Calculated properties

Compound  Symmetry  Case  Theory  Remark  Result  lab value
MoSc2Si5  I4mm  -  r²SCAN  -  heat of formation -0.2 eV/atom  -
Li3NbO4 (trilithium niobate)  I4/mmm  -  GW (G₀W₀@PBEsol)  -  computed smallest direct gap 2.860 eV  -
MgNTi3  Pm-3m  -  HISS+SOC  -  density of states within about 0.2 eV of the Fermi energy 0.485 states/eV per atom  -
CuNi4Rh3  P4/mmm  at the lattice parameters of Rh3CuAl4  GGA-PBEsol  -  lowest optical phonon frequency at Γ (imaginary shown as negative) 80.76 cm-1  -
BeCaS4Zn2  P3m1  -  LDA (VWN)  -  computed smallest direct gap 2.150 eV  -
O9SnSr3Ti2  P-3m1  -3.6% [11-20] uniaxial strain, lateral dimensions fixed  DD-RSH-CAM  -  computed smallest direct gap 5.805 eV  -
As2Ga3In2Sb3  R3m  -  HLE16  -  computed energy band gap 0.0 eV  -
MoWPt10  C2/m  -  PET-OMAD-S (machine-learned potential)  -  bulk modulus B0 266 GPa  -
Rb2PtS2  Immm  -  HSE  -  computed energy band gap 2.4 eV  -
CuGeAsS  R3m  -  GGA-PBEsol  -  lowest optical phonon frequency at Γ (imaginary shown as negative) 61.70 cm-1; average lattice thermal conductivity at 300 K 17.68 W m⁻¹ K⁻¹; in-plane (⊥ c) lattice thermal conductivity at 300 K 18.71 W m⁻¹ K⁻¹; mean phonon thermal conductivity κph at 300 K, excluding phonon-isotope scattering 18.07 W m⁻¹ K⁻¹  -
Fe2Y3Zn  P4/mmm  -  HSE  doubtful  lowest optical phonon frequency at Γ (imaginary shown as negative) 77.63 cm-1  -
CuMoTiZr  F-43m  -  r²SCAN  -  density of states within about 0.2 eV of the Fermi energy 0.737 states/eV per atom; average Fermi velocity 3.815 10⁵ m/s; directionally averaged bare plasma frequency 4.504 eV; product of resistivity and electron mean free path, averaged over directions 10.18 10⁻¹⁶ Ω m²  -
In8NiPd3  Pm-3m  -  HSE  -  bulk modulus B0 87 GPa  -
NPS2Y4  P2/m  -  rev-vdW-DF2  -  volume per atom 20 Å³ per atom  -
Cl2ILi  P63/mmc  -  GGA-PBEsol  without LO-TO splitting  highest Γ-point phonon frequency 298 cm-1  -
HfNb4  R-3m  -  OFR2  -  density of states within about 0.2 eV of the Fermi energy 1.421 states/eV per atom  -
ordered Ta0.5Nb0.5  Cmme  -  PET-OMat-S (machine-learned potential)  -  volume per atom 18 Å³ per atom  -
ordered Hf2In0.5Al0.5  P-6m2  -  r²SCAN  -  lowest optical phonon frequency at Γ (imaginary shown as negative) 61.09 cm-1  -
PSr  P-6m2  -  HSE  -  computed smallest direct gap 1.806 eV  -
N6Ta2TiV3  P3m1  -  DFT-LDA  doubtful: it includes the strain energy of another functional's geometry  heat of formation -1.6 eV/atom  -
PbSe4Sr3  P4/mmm  (001) plane strained biaxially by +1%  r²SCAN  -  lowest optical phonon frequency at Γ (imaginary shown as negative) -30.26 cm-1; direction-averaged optical dielectric constant 6.701; orientationally averaged refractive index in the long-wavelength limit 2.589  -
In2NbRh4Ta3  Amm2  -  PET-OMAD-S (machine-learned potential)  -  volume per atom 17 Å³ per atom  -
CuCN (copper cyanide)  P6mm  -  HSE06+D3  -  lowest optical phonon frequency at Γ (imaginary shown as negative) 199.0 cm-1  -
As4BeHgPb2  I-42m  -  HSEsol  -  density of states within about 0.2 eV of the Fermi energy 0.056 states/eV per atom  -
Cs2Se4TaTl  I-42m  -  r2SCAN+D3(BJ)-ATM  without LO-TO splitting  highest Γ-point phonon frequency 275 cm-1  -
CdGa2O4  P-42m  -  r²SCAN  -  lowest optical phonon frequency at Γ (imaginary shown as negative) 86.84 cm-1; direction-averaged optical dielectric constant 3.572; orientationally averaged refractive index in the long-wavelength limit 1.890  -
KLiSe  P4/nmm  -  PET-OMat-S+D3(BJ) (machine-learned potential)  -  average lattice thermal conductivity at 300 K 4.364 W m⁻¹ K⁻¹; in-plane (⊥ c) lattice thermal conductivity at 300 K 5.221 W m⁻¹ K⁻¹; c-axis κ_lat at 300 K 2.651 W m⁻¹ K⁻¹; mean phonon thermal conductivity κph at 300 K, excluding phonon-isotope scattering 4.626 W m⁻¹ K⁻¹  -
ordered In0.5Ga0.5Sb  P3m1  -  r²SCAN  -  lowest optical phonon frequency at Γ (imaginary shown as negative) 35.91 cm-1; average lattice thermal conductivity at 300 K 12.86 W m⁻¹ K⁻¹; in-plane (⊥ c) lattice thermal conductivity at 300 K 13.53 W m⁻¹ K⁻¹; c-axis κ_lat at 300 K 11.53 W m⁻¹ K⁻¹; mean phonon thermal conductivity κph at 300 K, excluding phonon-isotope scattering 13.00 W m⁻¹ K⁻¹  In0.5Ga0.5Sb (alloy, F-43m): thermal conductivity 0.053 W/(cm K) (polycrystal, 300 K)
AgAl5  P2/m  -  MS2  -  density of states within about 0.2 eV of the Fermi energy 0.352 states/eV per atom  -
BiBr6KNa2  R3  -  MACE-MPA-0 (machine-learned potential)  -  lowest optical phonon frequency at Γ (imaginary shown as negative) 40.10 cm-1  -
Ag2BiCl6Li  R3  -  GGA-PBEsol  -  bulk modulus B0 33 GPa  -
Al6N8SnZn  P-42m  -  r²SCAN  -  unit cell dimension a 4.486 Å; unit cell dimension c 8.861 Å; density ρ 4.265 g/cm³; avg. NN distance rNN 1.893 Å  -